| formula | system | method | remark | result |
|---|---|---|---|---|
| reaction in water in which H2O2, acting with the H3O⁺ cation, oxidizes the Ga–As bond of Ga(OH)2(H2O)-AsH2 (a molecular model of GaAs) | 3 further explicit waters, etchant at 1 mol/L, its parts already together, multistep oxidation | ωB97M-V/C-PCM//B3LYP-D4 | this method missed its lab check; includes the metal's uptake of water; the metal may hold too few waters | Gibbs energy of activation for TS1 measured from the separated reactants (Ga-O formation and H transfer, 25 °C) -8.3 kJ/mol; Gibbs energy with respect to the infinitely separated reactants of the intermediate with the bond intact and a new group other than water coordinated to the metal at 25 °C -51.2 kJ/mol |
| amorphous HfO2 on single-layer WS2 | O vacancy (charge 0; 6.2 Å into the amorphous HfO2 from the interface; nearest its centre are Hf at 2.1 Å, Hf at 2.1 Å and O at 2.4 Å) in a stack | PBEsol on HSE06+D3(BJ) geometries | atoms' shifts narrowly missed their lab check; one small model of the interface | change in Hf 4f binding energy on introducing the defect (initial-state model, 2-atom average at 2.1 Å from the defect centre) -0.05 eV; defect-induced initial-state O 1s CLS of a single atom at 2.4 Å from the centre of the defect 0.15 eV; defect-induced initial-state Hf 4f CLS of a single atom at 2.5 Å from the centre of the defect 0.03 eV; defect-induced initial-state O 1s CLS of a single atom at 2.6 Å from the centre of the defect 0.08 eV; change in O 1s binding energy on introducing the defect (initial-state model, 2-atom average at 2.7 Å from the defect centre) 0.11 eV; defect-induced initial-state Hf 4f CLS of a single atom at 2.8 Å from the centre of the defect -0.06 eV |